Computed values

| formula | space group | theory | remark | formation energy referenced to the Cmmm phases of Cu3Ag2Zn and Cu3Ag2Cd [meV per atom] |
|---|---|---|---|---|
| Cu6Ag4ZnCd | Amm2 | PBEsol | doubtful: the cell and its end members may not have kept one structure | 5.805 |